DFT results

compound	system	method	remark	result
the reaction CH3N* → CH3* + N* on Si/Ti-terminated Ti5Si3(0001)	-	r²SCAN+rVV10//rev-vdW-DF2	not checked against measurements; run without spin, with rev-vdW-DF2's change with spin added; the program warned about an electronic state; an adsorbed atom has sunk below the surface	reaction energy (each species adsorbed separately) -2.99 eV
H loss from adsorbed Mo(NH2)(CO)4 to give Mo(NH)(CO)4* and H* on β-Mo2N(001) with Mo/N termination	-	optB88-vdW//rev-vdW-DF2	this method puts whole depositions too far uphill; a ligand is bound by another atom than usual	reaction energy (each species adsorbed separately) 0.40 eV
the reaction ZrCpCl* → ZrCl* + (Cp)* on Al-terminated D023-ZrAl3(110)	-	rev-vdW-DF2	this method puts whole depositions too far uphill	reaction energy (each species adsorbed separately) 1.12 eV
the reaction C2H5* → CH3* + CH2* on Al/Ru-terminated RuAl(110)	-	optB88-vdW//rev-vdW-DF2	not checked against measurements	reaction energy (each species adsorbed separately) 0.12 eV
hydroxylated anatase TiO2(001), with 4.7 terminal OH per nm²	reaction O-H* + Ti(OtBu)4 → O-Ti(OtBu)3* + tBuOH (first ligand exchange), 1.28 nm² cell	HSE06-D3(BJ)//r²SCAN+rVV10	not checked against measurements	reaction energy (from the separated reactants to the separated products) -1.35 eV
SiHI2* dissociation to SiHI* + I* on the Ru/Si termination of CsCl-type RuSi(110), Si-precovered at 14.4 nm⁻²	A = 0.97 nm²	RPBE//rev-vdW-DF2	not checked against measurements; the surface itself rearranges	reaction energy (each species adsorbed separately) -0.18 eV
reaction Si2H6* → 2 SiH3* on Co/Si-terminated CoSi(100) precovered with 3.4 CH2CHCH2 per nm²	A = 1.17 nm²	RPBE//rev-vdW-DF2	not checked against measurements; the layer rearranges into a higher form than its reference, and a lower one may exist; an adsorbed state may be short-lived; it may split as it lands	reaction energy (each species adsorbed separately) 0.11 eV
unpassivated MgO(100) surface	ligand transfer O* + SiF4 → O-SiF3* + F*, which hands F to a top Mg atom (originally bonded to 5 O), cell area 1.41 nm²	r²SCAN+rVV10	not checked against measurements; a halogen has also taken the site of a surface O	reaction energy (from the separated reactants to the product, at the best site found) -1.51 eV